Relaxed structures from a DFT study of these cases:
- an O vacancy with added F near the interface of SiO2 on the polar faces of GaN
- an O vacancy near the interface of SiO2 on the polar faces of GaN

They can include metastable forms and reference structures, such as a clean host or a free molecule. Learned potentials proposed many of the starting structures, and made any amorphous part.

A periodic cell (FGa79H6N75O72Si33, net moment 1 μB), relaxed in r2SCAN:
266
Lattice="11.4786 0 0 -0.4415 11.4701 0 0.483 -0.349 25.1699" pbc="T T T"
N 2.302 8.858 0.427
N 8.46 7.213 0.5
N 4.603 11.125 0.589
N 9.39 4.189 0.686
N 6.256 4.889 0.732
N 3.231 5.741 0.701
N 0.124 6.483 0.709
N 5.414 8.027 0.673
N 1.894 0.466 0.846
N 1.021 3.473 0.84
N 10.715 9.57 0.819
N 7.728 10.367 0.833
N 10.325 1.194 0.896
N 7.209 1.932 0.882
N 4.123 2.729 0.954
Ga 10.261 7.741 1.245
Ga 4.078 9.361 1.207
Ga 3.727 0.89 1.341
Ga 8.024 5.439 1.257
Ga 1.888 7.068 1.253
Ga 7.204 8.561 1.317
Ga 1.033 10.095 1.319
Ga 6.765 0.123 1.378
Ga 8.989 2.437 1.427
Ga 2.776 4.002 1.424
Ga 11.132 4.742 1.355
Ga 5.008 6.213 1.356
Ga 0.573 1.71 1.498
Ga 5.894 3.192 1.513
Ga 9.462 10.896 1.488
N 8.083 5.496 3.245
N 1.919 7.051 3.232
N 10.271 7.779 3.234
N 4.111 9.322 3.207
N 6.775 0.124 3.337
N 3.698 0.891 3.32
N 11.168 4.723 3.311
N 5.009 6.259 3.297
N 7.211 8.54 3.269
N 1.04 10.073 3.275
N 0.604 1.677 3.414
N 8.975 2.437 3.377
N 5.895 3.189 3.425
N 2.79 3.979 3.356
N 9.437 10.847 3.41
Ga 3.237 5.775 3.929
Ga 0.144 6.526 3.889
Ga 8.529 7.261 3.926
Ga 5.434 8.053 3.909
Ga 2.369 8.818 3.92
Ga 10.763 9.543 3.943
Ga 4.567 11.083 3.95
Ga 1.934 0.377 3.964
Ga 10.311 1.17 4.02
Ga 7.219 1.901 4.008
Ga 4.11 2.678 3.989
Ga 1.024 3.473 3.988
Ga 9.398 4.236 3.956
Ga 6.338 4.996 3.963
Ga 7.658 10.317 3.968
N 1.931 0.374 5.918
N 7.222 1.907 5.946
N 4.123 2.683 5.936
N 1.035 3.454 5.917
N 9.407 4.227 5.907
N 6.34 4.991 5.909
N 3.262 5.764 5.872
N 0.167 6.524 5.857
N 8.542 7.268 5.892
N 5.46 8.046 5.882
N 2.383 8.826 5.879
N 10.782 9.556 5.895
N 7.672 10.317 5.927
N 4.584 11.086 5.911
N 10.324 1.154 5.961
Ga 5.902 3.205 6.548
Ga 2.798 3.989 6.526
Ga 11.187 4.735 6.506
Ga 5.02 6.261 6.544
Ga 1.945 7.039 6.498
Ga 10.313 7.788 6.523
Ga 9.455 10.818 6.55
Ga 6.79 0.123 6.567
Ga 3.691 0.885 6.551
Ga 0.627 1.663 6.569
Ga 8.991 2.432 6.556
Ga 8.091 5.493 6.57
Ga 7.224 8.537 6.557
Ga 4.143 9.31 6.555
Ga 1.052 10.072 6.582
N 11.193 4.728 8.437
N 1.985 7.048 8.429
N 6.811 0.126 8.529
N 3.702 0.884 8.499
N 0.653 1.659 8.52
N 8.998 2.417 8.491
N 5.91 3.209 8.498
N 2.794 4.003 8.455
N 8.082 5.478 8.535
N 5.04 6.25 8.503
N 10.319 7.793 8.476
N 7.243 8.531 8.537
N 4.17 9.31 8.521
N 9.48 10.801 8.498
N 1.061 10.073 8.56
Ga 4.107 2.713 9.045
Ga 0.216 6.52 8.998
Ga 10.344 1.134 9.104
Ga 7.231 1.933 9.139
Ga 1.043 3.476 9.124
Ga 9.444 4.203 9.108
Ga 3.267 5.761 9.149
Ga 8.585 7.243 9.139
Ga 7.724 10.332 9.139
Ga 4.593 11.106 9.141
Ga 1.96 0.386 9.223
Ga 6.312 4.969 9.226
Ga 5.468 8.01 9.155
Ga 2.4 8.795 9.171
Ga 10.783 9.541 9.228
N 4.061 2.748 10.93
N 0.287 6.533 10.867
N 10.351 1.107 10.996
N 9.443 4.197 11.034
N 7.218 1.938 11.104
N 1.011 3.507 11.073
N 3.296 5.773 11.067
N 8.595 7.214 11.149
N 2.465 8.808 11.127
N 7.758 10.314 11.111
N 4.613 11.14 11.123
N 2.003 0.393 11.241
N 5.513 7.998 11.166
N 10.807 9.482 11.248
N 6.273 4.933 11.252
Ga 7.301 8.527 11.538
Ga 11.187 4.837 11.591
Ga 6.864 0.153 11.684
Ga 3.79 1.034 11.714
Ga 0.602 1.707 11.702
Ga 9.041 2.406 11.672
Ga 5.783 3.09 11.717
Ga 2.782 4.011 11.745
Ga 10.431 7.596 11.682
Ga 4.215 9.337 11.678
Ga 8.089 5.387 11.752
Ga 1.966 6.999 11.777
Ga 1.123 10.035 11.873
Ga 9.527 10.858 11.851
Ga 4.955 6.236 11.954
O 10.674 6.007 13.072
O 4.908 1.988 13.204
H 2.811 3.97 13.269
H 1.759 6.857 13.281
O 9.142 2.192 13.447
O 0.327 1.753 13.471
O 8.213 5.282 13.543
O 6.435 11.278 13.482
O 1.252 9.627 13.634
O 9.632 11.193 13.648
F 7.009 8.708 13.734
O 4.763 6.461 13.785
Si 10.354 1.285 14.052
Si 5.946 9.91 14.07
Si 9.622 5.574 14.257
Si 4.895 2.41 14.797
O 6.014 3.597 14.887
O 3.121 8.14 14.926
Si 2.164 9.456 14.927
O 3.155 10.772 14.984
O 10.12 4.334 15.131
Si 3.861 6.698 15.117
O 9.537 6.888 15.219
O 3.449 2.924 15.292
O 2.762 5.497 15.306
O 10.458 1.703 15.633
O 5.536 10.001 15.603
O 5.297 1.14 15.732
O 0.931 3.537 15.847
Si 2.455 4.032 15.947
O 7.302 5.832 15.983
Si 4.358 11.101 16.018
Si 10.84 3.224 16.064
Si 6.729 4.304 16.166
O 1.341 9.445 16.296
Si 8.448 6.93 16.404
O 4.707 6.794 16.543
O 8.045 8.497 16.618
O 7.854 3.302 16.725
O 10.346 9.874 16.87
O 5.574 4.455 17.298
O 2.722 4.116 17.519
Si 0.335 9.578 17.521
Si 8.858 9.63 17.466
O 3.969 10.826 17.536
O 10.285 3.373 17.601
O 7.928 10.949 17.622
O 9.049 6.448 17.828
Si 5.209 5.942 17.858
Si 8.736 3.2 18.088
O 0.366 8.176 18.349
O 0.812 10.796 18.505
O 6.548 6.461 18.66
O 8.451 1.8 18.831
Si 2.712 4.871 18.926
Si 7.877 0.3 18.956
O 4.034 5.821 18.961
Si 8.072 5.977 19.045
O 9.192 9.167 18.987
Si 4.732 -0.152 19.054
O 6.284 0.259 19.085
O 8.246 4.365 19.117
O 1.404 5.806 19.128
O 3.89 1.205 19.305
Si 0.916 7.281 19.583
Si 1.079 -0.156 20.045
O 2.775 3.67 19.993
O 3.909 10.075 20.032
O 2.207 8.019 20.216
O 1.55 1.373 20.315
Si 3.012 2.115 20.329
Si 9.305 10.088 20.325
O 8.009 11.05 20.3
O 8.55 6.63 20.434
O 10.56 11.103 20.411
O 11.188 7.088 20.664
Si 2.761 9.358 20.937
O 1.528 10.404 21.04
Si 9.722 7.354 21.285
O 9.431 8.945 21.448
O 3.872 2.194 21.695
O 5.347 0.056 22.3
O 3.195 8.926 22.445
Si 4.808 1.481 22.791
O 9.63 6.748 22.806
O 5.71 8.969 23.385
O 6.027 2.246 23.548
O 4.929 4.49 23.478
O 11.059 4.593 23.518
O 2.331 5.044 23.546
O 1.101 7.647 23.512
O 9.789 2.224 23.604
O 8.365 4.405 23.619
O 6.964 6.567 23.644
O 1.131 1.191 23.721
O 7.792 -0.245 23.782
O 4.267 6.923 23.79
O 8.308 8.64 23.822
Si 2.272 8.697 23.78
Ga 5.601 10.714 23.751
O 9.916 10.651 23.808
Ga 0.762 5.892 23.918
Si 8.517 7.054 23.935
O 1.626 10.197 23.873
O 3.71 1.007 23.955
Si 9.796 3.765 24.031
Ga 6.604 4.007 23.951
Ga 10.866 0.891 24.094
Si 3.781 5.388 24.074
Si 5.729 7.57 24.072
Si 8.449 10.174 24.232
Si 2.312 0.272 24.26
H 7.668 1.549 25.026
H 1.512 3.067 24.986
H 11.146 9.342 24.972
H 4.693 2.401 25.109

A periodic cell (FGa79H6N75O72Si33, charge +1), relaxed in HSE06:
266
Lattice="11.4786 0 0 -0.4415 11.4701 0 0.483 -0.349 25.1699" pbc="T T T"
N 8.463 7.226 0.523
N 2.308 8.87 0.452
N 4.601 11.138 0.616
N 9.389 4.204 0.714
N 3.233 5.755 0.725
N 0.125 6.499 0.732
N 5.418 8.038 0.699
N 6.255 4.903 0.755
N 10.716 9.584 0.84
N 1.895 0.479 0.867
N 10.321 1.21 0.92
N 7.206 1.947 0.911
N 1.019 3.489 0.862
N 7.727 10.376 0.863
N 4.12 2.743 0.978
Ga 4.08 9.373 1.22
Ga 8.021 5.453 1.268
Ga 1.889 7.083 1.266
Ga 10.261 7.756 1.258
Ga 7.205 8.57 1.331
Ga 1.035 10.108 1.325
Ga 6.765 0.136 1.391
Ga 3.727 0.904 1.354
Ga 8.986 2.453 1.443
Ga 2.773 4.017 1.438
Ga 11.131 4.758 1.369
Ga 5.007 6.226 1.372
Ga 0.57 1.724 1.506
Ga 5.89 3.208 1.529
Ga 9.462 10.911 1.5
N 4.104 9.338 3.226
N 3.691 0.909 3.34
N 11.158 4.742 3.33
N 8.072 5.515 3.263
N 5.001 6.277 3.317
N 1.911 7.067 3.251
N 10.262 7.796 3.252
N 7.203 8.556 3.288
N 1.033 10.089 3.29
N 6.766 0.141 3.356
N 0.595 1.698 3.43
N 8.965 2.456 3.398
N 5.884 3.21 3.445
N 2.779 3.998 3.375
N 9.43 10.866 3.428
Ga 3.229 5.793 3.937
Ga 0.134 6.543 3.895
Ga 8.519 7.279 3.934
Ga 5.427 8.07 3.917
Ga 2.361 8.835 3.923
Ga 10.753 9.56 3.944
Ga 1.924 0.397 3.961
Ga 10.301 1.19 4.025
Ga 7.206 1.92 4.011
Ga 4.099 2.699 3.993
Ga 1.013 3.493 3.996
Ga 9.386 4.258 3.962
Ga 6.33 5.017 3.974
Ga 7.649 10.334 3.97
Ga 4.558 11.099 3.955
N 1.913 0.399 5.923
N 4.102 2.71 5.948
N 1.017 3.479 5.935
N 9.388 4.255 5.919
N 6.325 5.017 5.928
N 3.249 5.784 5.887
N 0.146 6.54 5.873
N 8.523 7.289 5.907
N 5.446 8.067 5.899
N 2.369 8.843 5.89
N 10.763 9.574 5.904
N 7.657 10.337 5.936
N 4.567 11.105 5.926
N 10.307 1.178 5.98
N 7.199 1.93 5.954
Ga 3.674 0.911 6.535
Ga 8.963 2.463 6.543
Ga 5.882 3.231 6.545
Ga 2.779 4.014 6.53
Ga 11.163 4.753 6.512
Ga 1.925 7.053 6.49
Ga 10.292 7.805 6.521
Ga 9.436 10.837 6.543
Ga 6.777 0.144 6.558
Ga 0.613 1.688 6.56
Ga 8.073 5.518 6.583
Ga 5.004 6.285 6.552
Ga 7.208 8.561 6.559
Ga 4.128 9.327 6.556
Ga 1.035 10.094 6.556
N 1.952 7.057 8.424
N 6.793 0.149 8.526
N 3.675 0.916 8.492
N 0.634 1.685 8.54
N 8.955 2.453 8.484
N 5.877 3.238 8.501
N 2.763 4.032 8.473
N 11.156 4.738 8.46
N 5.018 6.282 8.523
N 10.289 7.81 8.48
N 7.224 8.566 8.548
N 4.147 9.328 8.543
N 1.039 10.1 8.537
N 9.459 10.828 8.508
N 8.06 5.509 8.56
Ga 10.297 1.179 9.036
Ga 4.081 2.742 9.043
Ga 0.184 6.537 8.986
Ga 7.191 1.958 9.127
Ga 1.018 3.51 9.118
Ga 9.402 4.222 9.129
Ga 2.352 8.805 9.127
Ga 7.699 10.36 9.146
Ga 4.571 11.146 9.102
Ga 1.95 0.393 9.181
Ga 6.287 4.994 9.228
Ga 3.244 5.791 9.156
Ga 8.55 7.28 9.158
Ga 5.469 8.034 9.163
Ga 10.773 9.552 9.194
N 10.305 1.184 10.949
N 4.021 2.774 10.929
N 0.249 6.536 10.856
N 7.16 1.956 11.085
N 0.959 3.509 11.136
N 9.39 4.197 11.079
N 3.265 5.796 11.081
N 2.393 8.819 11.08
N 7.762 10.375 11.135
N 4.557 11.169 11.082
N 6.239 4.966 11.25
N 8.544 7.27 11.171
N 5.494 8.065 11.224
N 10.814 9.484 11.211
N 1.97 0.417 11.274
Ga 0.56 1.681 11.471
Ga 4.138 9.369 11.451
Ga 11.13 4.87 11.591
Ga 6.806 0.172 11.692
Ga 3.782 1.067 11.725
Ga 8.96 2.406 11.693
Ga 5.749 3.127 11.709
Ga 10.392 7.612 11.659
Ga 7.278 8.61 11.654
Ga 9.575 10.89 11.717
Ga 2.768 4.035 11.759
Ga 8.043 5.438 11.76
Ga 1.924 7.016 11.77
Ga 1.098 10.04 11.909
Ga 4.931 6.269 11.969
O 10.636 6.056 13.051
O 4.893 2.033 13.19
O 10.718 -0.014 13.333
H 2.756 3.947 13.287
H 1.708 6.918 13.281
O 8.869 1.882 13.424
O 6.102 11.15 13.395
O 8.187 5.343 13.548
O 1.422 9.699 13.645
O 4.79 6.429 13.789
F 7.376 9.012 13.811
Si 9.612 5.575 14.239
Si 9.732 0.841 14.3
Si 6.926 10.455 14.546
Si 4.928 2.412 14.799
O 6.039 3.607 14.879
O 10.127 4.217 14.92
O 3.133 8.073 14.955
Si 2.297 9.457 14.958
O 3.404 10.657 15.002
O 8.281 11.192 14.959
Si 3.91 6.666 15.132
O 3.477 2.897 15.304
O 2.811 5.462 15.297
O 9.613 6.801 15.294
O 10.571 1.65 15.418
O 5.38 1.162 15.713
O 0.957 3.487 15.667
O 5.912 10.173 15.748
Si 10.87 3.171 15.905
Si 2.467 4.008 15.921
O 7.367 5.79 16.034
Si 4.576 11.081 16.027
Si 6.756 4.273 16.178
O 1.421 9.515 16.294
O 4.772 6.747 16.541
Si 8.505 6.893 16.46
O 7.872 3.242 16.704
O 8.141 8.47 16.65
O 10.418 9.856 16.886
O 5.599 4.406 17.302
O 10.318 3.304 17.437
O 2.605 4.098 17.502
Si 0.417 9.578 17.528
Si 8.946 9.603 17.515
O 4.115 10.836 17.538
O 8.003 10.9 17.707
Si 5.248 5.894 17.864
O 9.098 6.434 17.884
Si 8.799 3.151 18.041
O 0.465 8.166 18.334
O 0.853 10.794 18.523
O 6.586 6.377 18.69
O 8.553 1.764 18.812
Si 2.708 4.844 18.915
O 4.038 5.777 18.919
Si 7.953 0.28 19.012
O 9.298 9.148 19.029
Si 4.818 -0.173 19.072
O 8.346 4.313 19.082
Si 8.119 5.921 19.075
O 6.363 0.267 19.159
O 1.425 5.792 19.172
O 3.947 1.164 19.331
Si 0.958 7.279 19.601
O 2.826 3.638 19.961
O 3.982 10.039 20.031
Si 1.141 -0.165 20.063
O 2.247 8.01 20.241
O 1.597 1.367 20.317
Si 3.063 2.093 20.328
Si 9.377 10.07 20.368
O 8.095 11.046 20.353
O 8.586 6.569 20.467
O 10.638 11.069 20.467
O 11.21 7.104 20.663
Si 2.825 9.346 20.945
O 1.615 10.412 21.04
Si 9.747 7.333 21.303
O 9.445 8.917 21.479
O 3.902 2.206 21.702
O 5.352 0.075 22.34
O 3.223 8.923 22.465
Si 4.815 1.501 22.817
O 9.643 6.751 22.833
O 5.722 8.981 23.421
O 4.942 4.524 23.497
O 1.123 7.658 23.542
O 9.792 2.245 23.634
O 6.022 2.271 23.581
O 11.068 4.607 23.556
O 2.342 5.058 23.574
O 8.371 4.426 23.655
O 6.973 6.582 23.669
O 7.794 -0.234 23.829
O 1.129 1.192 23.756
O 4.273 6.943 23.826
Si 2.295 8.705 23.795
Ga 5.607 10.724 23.777
O 9.914 10.663 23.848
Ga 0.776 5.905 23.937
O 8.316 8.649 23.852
O 1.661 10.209 23.892
O 3.707 1.037 23.975
Ga 6.609 4.026 23.968
Si 8.525 7.064 23.954
Ga 10.862 0.904 24.111
Si 9.8 3.783 24.058
Si 3.789 5.408 24.096
Si 5.739 7.582 24.098
Si 2.32 0.285 24.279
Si 8.449 10.181 24.264
H 1.51 3.083 25.01
H 11.143 9.358 24.995
H 7.664 1.563 25.056
H 4.691 2.411 25.134

A periodic cell (FGa79H6N75O72Si33, net moment 1 μB), relaxed in HSE06:
266
Lattice="11.4786 0 0 -0.4415 11.4701 0 0.483 -0.349 25.1699" pbc="T T T"
N 2.307 8.865 0.441
N 8.464 7.221 0.515
N 4.602 11.132 0.605
N 9.389 4.198 0.702
N 6.256 4.896 0.744
N 3.233 5.748 0.712
N 0.125 6.492 0.722
N 5.419 8.032 0.688
N 10.715 9.578 0.83
N 1.894 0.473 0.857
N 10.321 1.204 0.91
N 7.206 1.941 0.899
N 1.019 3.482 0.852
N 7.727 10.372 0.851
N 4.121 2.736 0.967
Ga 4.08 9.367 1.216
Ga 8.022 5.447 1.265
Ga 1.889 7.075 1.261
Ga 10.262 7.75 1.256
Ga 7.206 8.565 1.327
Ga 1.034 10.103 1.322
Ga 6.765 0.131 1.387
Ga 3.726 0.898 1.351
Ga 8.985 2.447 1.439
Ga 2.774 4.01 1.432
Ga 11.131 4.752 1.365
Ga 5.007 6.22 1.365
Ga 0.571 1.718 1.503
Ga 5.89 3.201 1.525
Ga 9.462 10.905 1.496
N 1.911 7.058 3.238
N 10.263 7.788 3.243
N 4.104 9.33 3.211
N 6.767 0.134 3.344
N 3.691 0.902 3.328
N 11.159 4.734 3.32
N 8.073 5.507 3.253
N 5.001 6.269 3.303
N 7.204 8.549 3.276
N 1.032 10.083 3.279
N 0.595 1.69 3.421
N 8.966 2.449 3.389
N 5.885 3.203 3.435
N 2.78 3.99 3.364
N 9.43 10.859 3.417
Ga 3.23 5.785 3.935
Ga 0.135 6.536 3.894
Ga 8.519 7.272 3.933
Ga 5.428 8.062 3.913
Ga 2.362 8.827 3.918
Ga 10.754 9.553 3.943
Ga 1.925 0.389 3.961
Ga 10.302 1.182 4.024
Ga 7.206 1.912 4.01
Ga 4.1 2.691 3.993
Ga 1.014 3.486 3.994
Ga 9.387 4.25 3.961
Ga 6.329 5.01 3.973
Ga 7.649 10.327 3.97
Ga 4.558 11.091 3.951
N 1.915 0.39 5.914
N 7.199 1.922 5.946
N 4.103 2.699 5.939
N 1.018 3.47 5.927
N 9.389 4.246 5.911
N 6.325 5.009 5.918
N 3.25 5.775 5.876
N 0.148 6.532 5.863
N 8.523 7.281 5.898
N 5.447 8.057 5.879
N 2.369 8.834 5.871
N 10.764 9.566 5.894
N 7.657 10.329 5.926
N 4.568 11.097 5.907
N 10.308 1.17 5.971
Ga 3.678 0.897 6.541
Ga 8.963 2.454 6.543
Ga 5.882 3.223 6.547
Ga 2.781 4.005 6.53
Ga 11.165 4.745 6.513
Ga 1.929 7.049 6.493
Ga 10.292 7.797 6.521
Ga 9.436 10.827 6.544
Ga 6.772 0.133 6.563
Ga 0.615 1.677 6.562
Ga 8.073 5.51 6.583
Ga 5.005 6.281 6.556
Ga 7.203 8.552 6.564
Ga 4.13 9.318 6.552
Ga 1.04 10.082 6.559
N 1.957 7.052 8.416
N 6.79 0.137 8.517
N 3.68 0.899 8.486
N 0.634 1.676 8.533
N 8.957 2.445 8.477
N 5.878 3.231 8.494
N 2.764 4.019 8.465
N 11.158 4.731 8.454
N 5.018 6.277 8.512
N 10.29 7.801 8.473
N 7.218 8.556 8.537
N 4.149 9.316 8.5
N 1.045 10.087 8.526
N 9.462 10.818 8.5
N 8.061 5.5 8.551
Ga 10.296 1.168 9.037
Ga 4.082 2.724 9.042
Ga 0.193 6.533 8.985
Ga 7.188 1.946 9.126
Ga 1.02 3.5 9.117
Ga 9.403 4.215 9.129
Ga 7.697 10.349 9.139
Ga 4.566 11.102 9.137
Ga 1.954 0.378 9.179
Ga 6.282 4.992 9.23
Ga 3.247 5.784 9.154
Ga 8.546 7.275 9.154
Ga 5.445 8.041 9.2
Ga 2.384 8.804 9.155
Ga 10.782 9.544 9.193
N 10.304 1.172 10.947
N 4.019 2.762 10.925
N 0.25 6.523 10.852
N 7.17 1.952 11.076
N 0.958 3.496 11.127
N 9.394 4.19 11.075
N 3.268 5.78 11.074
N 2.404 8.808 11.064
N 7.762 10.362 11.123
N 4.565 11.149 11.07
N 6.242 4.953 11.246
N 8.555 7.259 11.163
N 5.498 8.039 11.186
N 10.814 9.48 11.203
N 1.967 0.404 11.259
Ga 0.564 1.666 11.461
Ga 11.135 4.862 11.588
Ga 10.399 7.61 11.642
Ga 7.257 8.59 11.613
Ga 6.787 0.155 11.659
Ga 3.798 1.034 11.692
Ga 8.961 2.398 11.692
Ga 5.75 3.115 11.705
Ga 9.571 10.876 11.717
Ga 2.771 4.027 11.755
Ga 8.044 5.431 11.753
Ga 1.94 7.032 11.753
Ga 4.939 6.288 11.95
Ga 4.127 9.358 11.868
Ga 1.126 10.008 11.891
O 10.649 6.036 13.057
O 4.891 2.062 13.191
O 10.703 -0.021 13.336
H 2.725 3.94 13.283
H 1.716 6.892 13.264
O 6.639 -0.137 13.418
O 8.928 1.94 13.443
O 8.191 5.343 13.546
O 1.374 9.693 13.656
O 4.783 6.414 13.786
F 7.374 9.092 13.805
Si 9.615 5.576 14.236
Si 9.749 0.861 14.309
Si 6.943 10.528 14.539
Si 4.926 2.427 14.792
O 6.044 3.616 14.892
Si 2.288 9.46 14.944
O 10.113 4.235 14.963
O 3.127 8.079 14.99
O 3.365 10.686 15.03
O 8.303 11.233 15.011
Si 3.913 6.677 15.124
O 3.477 2.918 15.304
O 2.807 5.481 15.313
O 9.607 6.816 15.282
O 10.605 1.658 15.429
O 5.357 1.185 15.729
O 0.957 3.513 15.684
O 5.906 10.211 15.717
Si 10.875 3.18 15.919
Si 2.471 4.025 15.921
O 7.375 5.788 16.045
Si 4.566 11.098 16.019
Si 6.763 4.272 16.187
O 1.409 9.509 16.289
O 4.785 6.747 16.537
Si 8.51 6.898 16.455
O 7.875 3.238 16.72
O 8.136 8.471 16.662
O 10.409 9.868 16.902
O 5.613 4.408 17.32
O 10.325 3.297 17.457
O 2.618 4.099 17.507
Si 0.415 9.582 17.522
Si 8.936 9.608 17.521
O 4.141 10.835 17.543
O 7.989 10.9 17.728
Si 5.257 5.902 17.86
O 9.108 6.437 17.88
Si 8.804 3.151 18.052
O 0.458 8.173 18.34
O 0.861 10.796 18.52
O 6.593 6.388 18.693
O 8.556 1.769 18.834
Si 2.72 4.851 18.913
O 4.048 5.788 18.921
Si 7.953 0.285 19.031
O 9.287 9.148 19.036
Si 4.824 -0.169 19.072
O 8.352 4.32 19.089
Si 8.125 5.928 19.07
O 6.365 0.281 19.191
O 1.435 5.798 19.172
O 3.944 1.165 19.325
Si 0.961 7.283 19.597
O 2.836 3.646 19.964
O 3.986 10.043 20.033
Si 1.146 -0.16 20.056
O 2.246 8.018 20.24
O 1.597 1.375 20.31
Si 3.066 2.097 20.321
Si 9.382 10.071 20.371
O 8.101 11.049 20.371
O 8.592 6.576 20.464
O 10.644 11.071 20.461
O 11.217 7.098 20.665
Si 2.828 9.353 20.945
O 1.622 10.424 21.04
Si 9.755 7.334 21.302
O 9.463 8.918 21.483
O 3.905 2.201 21.695
O 5.351 0.065 22.337
O 3.223 8.923 22.463
Si 4.815 1.492 22.81
O 9.648 6.747 22.83
O 5.726 8.973 23.408
O 4.942 4.514 23.487
O 11.068 4.601 23.544
O 1.123 7.653 23.53
O 9.797 2.24 23.619
O 6.024 2.263 23.571
O 8.371 4.414 23.639
O 2.344 5.056 23.56
O 1.129 1.187 23.743
O 6.977 6.577 23.66
O 7.794 -0.241 23.814
O 4.278 6.934 23.813
O 8.319 8.646 23.841
Si 2.292 8.702 23.792
Ga 5.607 10.715 23.775
O 9.913 10.66 23.836
Ga 0.776 5.899 23.932
O 1.655 10.205 23.882
O 3.704 1.033 23.965
Si 9.801 3.777 24.049
Ga 6.61 4.018 23.963
Si 8.528 7.062 23.95
Ga 10.863 0.899 24.107
Si 3.791 5.401 24.087
Si 5.742 7.576 24.09
Si 2.318 0.28 24.271
Si 8.45 10.178 24.255
H 7.663 1.557 25.045
H 1.509 3.075 25.001
H 11.143 9.351 24.985
H 4.691 2.404 25.123
